First-principles data

## Si2TiZr [P21/m], periodic 2/2 multilayer
GGA-PBEsol results
mean distance from Ti to its 7 nearest neighbours: 2.673 Å
mean distance from Zr to its 7 nearest neighbours: 2.714 Å

## ZrTi2PdSi4 [Pm]
GGA-PBEsol results
mean distance from Ti to its 7 nearest neighbours: 2.645 Å